Simulation summary

Compound & Case & Theory & Remark & Result \\
\hline
the gas-phase dissociative ionization e⁻ + InCl(OMe) → InCl + OCH3⁺ (rearranged) + 2 e⁻ & - & ωB97M-V//ωB97X-D3(BJ) & not checked against measurements & thermochemical threshold at 0 K 8.15 eV \\
clean Co(0001) surface & HfCl4 adsorbed on a full inhibitor layer of bis(dimethylamino)dimethylsilane (bound by SiMe2(NMe2)2 → SiC6H17N2* + ½ H2; 0.7 per nm²), A = 1.47 nm² per cell & transition-state theory on r²SCAN+rVV10 & not checked against measurements; with estimated vibrations & Arrhenius desorption activation energy of the intact molecule at 250 °C 2.34 eV; log10 of the frequency factor for molecular desorption in s⁻¹ at 250 °C 17.5; log10 of the first-order rate constant for molecular desorption in s⁻¹ at 150 °C -10.3; log10 of the first-order rate constant for molecular desorption in s⁻¹ at 250 °C -5.0; log10 of the first-order rate constant for molecular desorption in s⁻¹ at 350 °C -1.4 \\